{"formula": "Cs2PbBr4", "sg": "C2/m, monoclinic", "xc": "DFT-LDA", "remark": "doubtful", "effective mass of electrons [m0]": 0.63}